With DFT (PBEsol), we obtain for FrPbSb in C2/m a DOS within ~0.2 eV of EF of 0.177 states/eV per atom. Calculations on a (001) thin film of RhSb (~10 Å thick, outermost Sb replaced by As) with TM (remark: doubtful) yield a DOS within ~0.2 eV of EF of 0.485 states/eV per atom. Calculations on C40 TaSi₂ with HSEsol yield a DOS within ~0.2 eV of EF of 0.263 states/eV per atom. Calculations on a (100)-oriented surface of Y₃Ni₂Si₂ in Immm, #71 (4.0 Å thick layer) with HSE06 hybrid DFT yield a DOS within ~0.2 eV of EF of 0.766 states/eV per atom. Calculations on the (11-20) surface of Hf4AuZnN2 in P-6m2 (8.0 Å film) with r2SCAN+SOC yield a DOS within ~0.2 eV of EF of 0.512 states/eV per atom. Calculations on a (111)-oriented surface of pyrite-type RhO₂ (8.3 Å thick layer) with HSE06 hybrid DFT yield a DOS within ~0.2 eV of EF of 0.450 states/eV per atom. With r2SCAN meta-GGA, we obtain for BaPd2P4 in I4/mmm a DOS within ~0.2 eV of EF of 0.270 states/eV per atom. Calculations on a (101̄1)-oriented surface of YAlSi₂ in P3̄m1, #164 (6.7 Å thick layer) with r2SCAN meta-GGA yield a DOS within ~0.2 eV of EF of 0.556 states/eV per atom. Calculations on the (100) surface of Sc4Ru3Co in I4/mmm (6.7 Å film) with HSE03 yield a DOS within ~0.2 eV of EF of 0.560 states/eV per atom, a spin polarization around the Fermi energy of 3.79 % and a largest on-site spin moment of 1.813 μB. With vdW-DF3-opt2, we obtain for a (100)-oriented surface of BaPt₂As₂ in I4/mmm, #139 (6.7 Å thick layer) (remark: doubtful) a DOS within ~0.2 eV of EF of 0.524 states/eV per atom. With DFT (PBEsol), we obtain for the (110) surface of Ir5CuAl4 in P4/mmm (6.3 Å film) a DOS within ~0.2 eV of EF of 0.813 states/eV per atom. Calculations on a (112̄0)-oriented surface of Mg₄Pt₂GaSi in P6̄m2, #187 (4.3 Å thick layer) with r2SCAN+SOC (remark: doubtful) yield a DOS within ~0.2 eV of EF of 0.625 states/eV per atom.